When the (11-20) face of ScNaS2 [R-3m] (d_slab = 5.6 Å) is calculated with HSE06, the IP is 5.31 eV.

We ran SCAN on a 2D sheet of Ge2SeTe [Pmc2_1] (3 layers thick) (remark: doubtful: the cells may differ in a second way, such as a distortion that only some of them made, so their differences needn't come from the stated change) and found that its IP is 4.41 eV.

We ran rev-vdW-DF2 on a 2D sheet of Pt4S2Se3Te3 (remark: doubtful) and found that its IP is 4.21 eV.

When the (110) face of CuScSrSeTe2 [Cmcm] (d_slab = 4.0 Å) is calculated with r2SCAN, the IP is 4.87 eV.